Compound	System	Method	Remark	Result
the gas-phase reaction Ti(NMe2) → Ti + NMe2	-	a collision-limit estimate on r2SCAN-D4//PBE0-D3(BJ)	not checked against measurements; a ground state's spin is unsure	upper limit of log10 k∞ (k∞ in s⁻¹) at 200 °C -19.4; upper limit of log10 k∞ (k∞ in s⁻¹) at 300 °C -13.1; upper limit of log10 k∞ (k∞ in s⁻¹) at 400 °C -8.7
gas-phase reaction Hf(CH2tBu)Cl3 → HfCl3 + CH2tBu	-	a collision-limit estimate on r2SCAN-D4//PBE0-D3(BJ)	not checked against measurements	upper limit of log10 k∞ (k∞ in s⁻¹) at 200 °C -12.3; upper limit of log10 k∞ (k∞ in s⁻¹) at 300 °C -6.7; upper limit of log10 k∞ (k∞ in s⁻¹) at 400 °C -2.8
the gas-phase reaction [InMeCl2]2 → 2 InMeCl2	-	a collision-limit estimate on ωB97M-V//PBE0-D3(BJ)	not checked against measurements	upper limit of log10 k∞ (k∞ in s⁻¹) at 200 °C 3.7; upper limit of log10 k∞ (k∞ in s⁻¹) at 300 °C 6.3; upper limit of log10 k∞ (k∞ in s⁻¹) at 400 °C 8.1
gas-phase reaction Ta(SiCl3)Cl4 → TaCl4 + SiCl3	-	a collision-limit estimate on CCSD(T)//PBE0-D3(BJ)	not checked against measurements	upper limit of log10 k∞ (k∞ in s⁻¹) at 200 °C -1.8; upper limit of log10 k∞ (k∞ in s⁻¹) at 300 °C 2.0; upper limit of log10 k∞ (k∞ in s⁻¹) at 400 °C 4.5
gas-phase reaction Hf(NMe2)3(OSiMe3) → Hf(NMe2)3 + OSiMe3	-	a collision-limit estimate on ωB97M-V//PBE0-D3(BJ)	not checked against measurements	upper limit of log10 k∞ (k∞ in s⁻¹) at 200 °C -45.9; upper limit of log10 k∞ (k∞ in s⁻¹) at 300 °C -34.4; upper limit of log10 k∞ (k∞ in s⁻¹) at 400 °C -26.4
the gas-phase reaction [La(SiMe3)3]2 → 2 La(SiMe3)3	-	a collision-limit estimate on PBE0-D3(BJ)	not checked against measurements	upper limit of log10 k∞ (k∞ in s⁻¹) at 200 °C -15.1; upper limit of log10 k∞ (k∞ in s⁻¹) at 300 °C -8.4; upper limit of log10 k∞ (k∞ in s⁻¹) at 400 °C -3.8
gas-phase reaction Al(iPr)3 → Al(iPr)2 + iPr	-	a collision-limit estimate on ωB97M-V//PBE0-D3(BJ)	not checked against measurements	upper limit of log10 k∞ (k∞ in s⁻¹) at 200 °C -13.7; upper limit of log10 k∞ (k∞ in s⁻¹) at 300 °C -7.9; upper limit of log10 k∞ (k∞ in s⁻¹) at 400 °C -3.7
the gas-phase reaction [Al(iPr)3]2 → 2 Al(iPr)3	-	a collision-limit estimate on PBE0-D3(BJ)	not checked against measurements	upper limit of log10 k∞ (k∞ in s⁻¹) at 200 °C 12.9
gas-phase reaction ScCp2Me → ScCp2 + Me	-	a collision-limit estimate on r2SCAN-D4//PBE0-D3(BJ)	not checked against measurements	upper limit of log10 k∞ (k∞ in s⁻¹) at 200 °C -8.2; upper limit of log10 k∞ (k∞ in s⁻¹) at 300 °C -3.6; upper limit of log10 k∞ (k∞ in s⁻¹) at 400 °C -0.4
gas-phase reaction MoCl3(NMe2)2 → MoCl2(NMe2)2 + Cl	-	a collision-limit estimate on r2SCAN-D4//PBE0-D3(BJ)	not checked against measurements; a ground state's spin is unsure; the program warned about an electronic state	upper limit of log10 k∞ (k∞ in s⁻¹) at 200 °C -18.6; upper limit of log10 k∞ (k∞ in s⁻¹) at 300 °C -12.6; upper limit of log10 k∞ (k∞ in s⁻¹) at 400 °C -8.3
gas-phase reaction Te(NCO)2 → Te(NCO) + NCO	-	a collision-limit estimate on CCSD(T)//PBE0-D3(BJ)	not checked against measurements	upper limit of log10 k∞ (k∞ in s⁻¹) at 200 °C -9.0; upper limit of log10 k∞ (k∞ in s⁻¹) at 300 °C -4.3; upper limit of log10 k∞ (k∞ in s⁻¹) at 400 °C -0.9
the gas-phase reaction [YH3]2 → 2 YH3	-	a collision-limit estimate on r2SCAN-D4//PBE0-D3(BJ)	not checked against measurements	upper limit of log10 k∞ (k∞ in s⁻¹) at 200 °C -13.5; upper limit of log10 k∞ (k∞ in s⁻¹) at 300 °C -7.8; upper limit of log10 k∞ (k∞ in s⁻¹) at 400 °C -3.8
gas-phase reaction Sc(NEtMe)3 → Sc(NEtMe)2 + NEtMe	-	a collision-limit estimate on ωB97M(2)//PBE0-D3(BJ)	not checked against measurements	upper limit of log10 k∞ (k∞ in s⁻¹) at 200 °C -19.5; upper limit of log10 k∞ (k∞ in s⁻¹) at 300 °C -12.5; upper limit of log10 k∞ (k∞ in s⁻¹) at 400 °C -7.6
gas-phase reaction ReCp(CO)2(NH3) → ReCp(CO)(NH3) + CO	-	a collision-limit estimate on ωB97M(2)//PBE0-D3(BJ)	not checked against measurements	upper limit of log10 k∞ (k∞ in s⁻¹) at 200 °C -11.1; upper limit of log10 k∞ (k∞ in s⁻¹) at 300 °C -5.9; upper limit of log10 k∞ (k∞ in s⁻¹) at 400 °C -2.4
the gas-phase reaction Ru(dmbd)(CO)3 → Ru(dmbd)(CO)2 + CO	dmbd: 2,3-dimethylbutadiene	a collision-limit estimate on CCSD(T)//PBE0-D3(BJ)	not checked against measurements	upper limit of log10 k∞ (k∞ in s⁻¹) at 200 °C 0.2; upper limit of log10 k∞ (k∞ in s⁻¹) at 300 °C 3.4; upper limit of log10 k∞ (k∞ in s⁻¹) at 400 °C 5.7
gas-phase reaction SnMe3(Me-amd) → SnMe3 + Me-amd	Me-amd: N,N'-dimethylacetamidinato	a collision-limit estimate on ωB97M-V//PBE0-D3(BJ)	not checked against measurements	upper limit of log10 k∞ (k∞ in s⁻¹) at 200 °C -14.0; upper limit of log10 k∞ (k∞ in s⁻¹) at 300 °C -8.1; upper limit of log10 k∞ (k∞ in s⁻¹) at 400 °C -4.0